Calculated properties

| Formula | Space group | System | Method | Remark | Result |
|---|---|---|---|---|---|
| MoSi2 | I4/mmm, tetragonal | Fe diffusion by exchange with a vacancy, on Mo's site, paired with a vacancy of Mo | r2SCAN meta-GGA | not checked against measurements; an upper bound; activation energies built on it missed their lab check | migration barrier (within the (001) plane) 6.34 eV; upper bound on the migration barrier (in all three dimensions) 7.36 eV; top of the highest hop in which the guest moves (above the lowest guest-vacancy pair) 4.20 eV |
| h-BN | P63/mmc, hexagonal | defect pair of Al at the B position and a missing N atom (Al(B)–v(N)), at the measured lattice, charge 0, spin 1/2, about C2 symmetry, nucleus: N with 3 B at 1.45 Å, 3.13 Å from the atom with the most spin, mean of 2 alike | HSE06 hybrid DFT | - | principal ¹⁴N hyperfine value (smallest in size) 1.25 MHz; principal ¹⁴N hyperfine value (middle in size) 1.27 MHz; principal ¹⁴N hyperfine value (largest in size) 2.83 MHz; core-polarization part of the isotropic ¹⁴N hyperfine coupling -0.38 MHz |